Relaxed structures from a DFT study of the recoil ejection of NH2 from the surface of aminated monoclinic HfO2(001), with 3.8 bridging NH2 and 3.8 bridging OH per nm²

They can include metastable forms, forms that only their symmetry keeps from distorting, and reference structures, such as a clean host or a free molecule. Many lattices were held, and may come from another functional. Learned potentials proposed many of the starting structures, and made any amorphous part.

A slab (24 H, 32 Hf, 8 N and 64 O atoms), relaxed in PBEsol with the first 40 atoms held:
128
Lattice="10.179 0 0 0 10.3684 0 0 0 26.4" pbc="T T F"
H 9.373 1.047 2
H 4.284 1.05 2.001
H 4.287 6.232 2
H 9.374 6.232 2.001
H 3.098 2.048 2.49
H 8.188 2.046 2.488
H 3.101 7.231 2.486
H 8.187 7.23 2.488
N 3.767 1.36 2.815
N 8.857 1.359 2.814
N 3.769 6.543 2.813
N 8.856 6.543 2.814
O 4.429 3.962 3.258
O 9.518 3.962 3.258
O 4.428 9.146 3.258
O 9.518 9.146 3.258
H 0.518 0.019 3.366
H 5.608 0.019 3.365
H 0.519 5.203 3.365
H 5.607 5.203 3.369
O 1.145 0.739 3.639
O 6.234 0.739 3.64
O 1.146 5.925 3.638
O 6.234 5.923 3.642
Hf 2.993 4.974 4.156
Hf 8.082 4.974 4.157
Hf 2.992 10.159 4.157
Hf 8.082 10.158 4.157
Hf 5.071 2.413 4.383
Hf 10.161 2.412 4.382
Hf 5.071 7.597 4.383
Hf 10.16 7.596 4.383
O 1.775 3.385 4.637
O 6.864 3.384 4.637
O 1.775 8.568 4.637
O 6.864 8.569 4.637
O 3.574 1.24 5.471
O 8.664 1.239 5.471
O 3.574 6.424 5.47
O 8.663 6.423 5.471
O 4.032 3.901 5.758
O 9.122 3.901 5.758
O 4.032 9.085 5.759
O 9.122 9.085 5.758
O 0.78 1.695 6.311
O 5.869 1.696 6.311
O 0.78 6.879 6.311
O 5.869 6.88 6.312
Hf 2.462 2.784 6.635
Hf 7.551 2.784 6.635
Hf 2.461 7.968 6.635
Hf 7.551 7.968 6.635
Hf 4.693 0.231 7.089
Hf 9.782 0.23 7.089
Hf 4.693 5.415 7.089
Hf 9.782 5.414 7.089
O 1.31 4.303 7.34
O 6.4 4.304 7.34
O 1.311 9.487 7.34
O 6.4 9.488 7.34
O 3.127 1.335 8.02
O 8.217 1.335 8.019
O 3.127 6.519 8.019
O 8.216 6.519 8.02
O 3.61 3.839 8.293
O 8.699 3.839 8.293
O 3.61 9.023 8.293
O 8.699 9.023 8.293
O 0.334 0.868 8.978
O 5.423 0.868 8.979
O 0.334 6.052 8.979
O 5.423 6.052 8.979
Hf 2.047 4.945 9.224
Hf 7.137 4.945 9.224
Hf 2.047 10.129 9.224
Hf 7.137 10.129 9.224
Hf 4.274 2.397 9.678
Hf 9.363 2.396 9.678
Hf 4.274 7.581 9.678
Hf 9.363 7.581 9.678
O 0.881 3.462 9.982
O 5.97 3.462 9.982
O 0.881 8.647 9.982
O 5.97 8.646 9.982
O 2.701 1.276 10.558
O 7.79 1.276 10.558
O 2.701 6.46 10.558
O 7.79 6.46 10.558
O 3.17 3.939 10.843
O 8.26 3.939 10.843
O 3.17 9.123 10.843
O 8.26 9.123 10.843
O 4.945 1.823 11.696
O 10.035 1.823 11.696
O 4.945 7.007 11.696
O 10.035 7.007 11.696
Hf 1.657 2.769 11.919
Hf 6.746 2.77 11.919
Hf 1.657 7.954 11.919
Hf 6.746 7.954 11.919
Hf 3.734 0.217 12.157
Hf 8.823 0.217 12.157
Hf 3.734 5.401 12.157
Hf 8.823 5.401 12.157
O 0.508 4.465 12.615
O 5.598 4.465 12.614
O 0.508 9.649 12.615
O 5.598 9.649 12.615
H 1.154 0.021 12.895
H 6.243 0.021 12.894
H 1.154 5.206 12.895
H 6.243 5.206 12.894
O 2.288 1.223 13.065
O 7.377 1.223 13.065
O 2.288 6.408 13.065
O 7.377 6.408 13.065
N 2.958 3.829 13.476
N 8.047 3.829 13.476
N 2.958 9.013 13.476
N 8.047 9.013 13.476
H 3.63 3.123 13.796
H 8.72 3.123 13.796
H 3.63 8.307 13.796
H 8.72 8.308 13.797
H 2.436 4.143 14.3
H 7.525 4.143 14.3
H 2.436 9.328 14.3
H 7.525 9.328 14.3

A slab (24 H, 32 Hf, 8 N and 64 O atoms), relaxed in RPBE with the first 40 atoms held:
128
Lattice="10.179 0 0 0 10.3684 0 0 0 26.4" pbc="T T F"
H 9.373 1.047 2
H 4.284 1.05 2.001
H 4.287 6.232 2
H 9.374 6.232 2.001
H 3.098 2.048 2.49
H 8.188 2.046 2.488
H 3.101 7.231 2.486
H 8.187 7.23 2.488
N 3.767 1.36 2.815
N 8.857 1.359 2.814
N 3.769 6.543 2.813
N 8.856 6.543 2.814
O 4.429 3.962 3.258
O 9.518 3.962 3.258
O 4.428 9.146 3.258
O 9.518 9.146 3.258
H 0.518 0.019 3.366
H 5.608 0.019 3.365
H 0.519 5.203 3.365
H 5.607 5.203 3.369
O 1.145 0.739 3.639
O 6.234 0.739 3.64
O 1.146 5.925 3.638
O 6.234 5.923 3.642
Hf 2.993 4.974 4.156
Hf 8.082 4.974 4.157
Hf 2.992 10.159 4.157
Hf 8.082 10.158 4.157
Hf 5.071 2.413 4.383
Hf 10.161 2.412 4.382
Hf 5.071 7.597 4.383
Hf 10.16 7.596 4.383
O 1.775 3.385 4.637
O 6.864 3.384 4.637
O 1.775 8.568 4.637
O 6.864 8.569 4.637
O 3.574 1.24 5.471
O 8.664 1.239 5.471
O 3.574 6.424 5.47
O 8.663 6.423 5.471
O 4.033 3.9 5.832
O 9.123 3.899 5.832
O 4.033 9.084 5.832
O 9.123 9.084 5.832
O 0.801 1.656 6.347
O 5.89 1.656 6.348
O 0.8 6.84 6.347
O 5.889 6.841 6.348
Hf 2.461 2.769 6.711
Hf 7.55 2.768 6.711
Hf 2.461 7.952 6.711
Hf 7.55 7.952 6.712
Hf 4.704 0.227 7.179
Hf 9.793 0.227 7.179
Hf 4.704 5.411 7.179
Hf 9.793 5.411 7.179
O 1.303 4.257 7.485
O 6.393 4.258 7.485
O 1.303 9.442 7.485
O 6.393 9.442 7.485
O 3.13 1.33 8.11
O 8.219 1.33 8.11
O 3.13 6.514 8.11
O 8.219 6.514 8.11
O 3.632 3.843 8.467
O 8.721 3.843 8.467
O 3.632 9.027 8.468
O 8.721 9.027 8.467
O 0.37 0.916 9.089
O 5.46 0.915 9.089
O 0.37 6.1 9.089
O 5.46 6.099 9.089
Hf 2.06 4.947 9.396
Hf 7.15 4.947 9.396
Hf 2.06 10.131 9.396
Hf 7.15 10.131 9.396
Hf 4.302 2.403 9.865
Hf 9.392 2.403 9.865
Hf 4.302 7.587 9.865
Hf 9.391 7.587 9.865
O 0.873 3.52 10.229
O 5.963 3.519 10.229
O 0.874 8.704 10.229
O 5.963 8.704 10.229
O 2.725 1.272 10.754
O 7.815 1.272 10.754
O 2.725 6.456 10.754
O 7.815 6.456 10.754
O 3.194 3.93 11.096
O 8.283 3.93 11.096
O 3.194 9.115 11.096
O 8.283 9.115 11.096
O 4.993 1.789 11.92
O 10.082 1.789 11.92
O 4.992 6.973 11.92
O 10.082 6.973 11.92
Hf 1.689 2.768 12.192
Hf 6.779 2.768 12.193
Hf 1.689 7.952 12.192
Hf 6.779 7.952 12.192
Hf 3.766 0.205 12.429
Hf 8.855 0.205 12.429
Hf 3.766 5.389 12.428
Hf 8.855 5.389 12.429
O 0.525 4.433 12.965
O 5.614 4.433 12.964
O 0.525 9.617 12.965
O 5.614 9.617 12.964
H 1.155 5.16 13.247
H 6.245 5.16 13.247
H 1.155 10.344 13.247
H 6.245 10.344 13.247
O 2.335 1.235 13.346
O 7.425 1.235 13.346
O 2.336 6.419 13.346
O 7.425 6.419 13.346
N 3 3.833 13.811
N 8.09 3.833 13.811
N 3 9.018 13.811
N 8.09 9.018 13.811
H 3.667 3.142 14.156
H 8.756 3.142 14.157
H 3.667 8.326 14.156
H 8.756 8.326 14.157
H 2.465 4.146 14.623
H 7.554 4.146 14.624
H 2.465 9.33 14.624
H 7.554 9.33 14.623
